Calculated properties

formula	case	functional	remark	¹¹⁵In quadrupolar coupling constant C_Q [MHz]
am-InGaZnO4	In atom (bonded to 6 O; 3.40 Å from the defect) at interstitial H (charge -1; as a hydroxyl; nearest metals Zn at 2.3 Å, Ga at 2.3 Å, In at 2.6 Å, Ga at 2.7 Å and Ga at 3.2 Å)	LAK on r2SCAN geometries	such values missed their lab check, which had only other elements; a learned potential made the glass; it may ionize in a larger cell; metals trap two of the electrons, and in HSE06 such forms are almost never as stable as charge +1; includes a lasting rearrangement of the glass	239